First-principles data

Q: What does hybrid DFT (HSE06) give for the oxygen self-interstitial neighboring the hydrogen interstitial in baddeleyite (ZrO2) (charge 0, spin 1/2, about C1 symmetry, nucleus: Zr with 7 O at 2.04 to 2.30 Å, 2.22 Å from the atom with the most spin) (remark: this charge is never the stable one)?
A: The quadrupole coupling eQVzz/h of ⁹¹Zr is -35.0 MHz, the field-gradient asymmetry η is 0.18, the net spin on the atom (in its Voronoi cell) is -0.011 electrons, the net s spin on the atom (in its PAW sphere) is -0.002 electrons, the net p spin on the atom (in its PAW sphere) is -0.001 electrons and the net d spin on the atom (in its PAW sphere) is -0.008 electrons.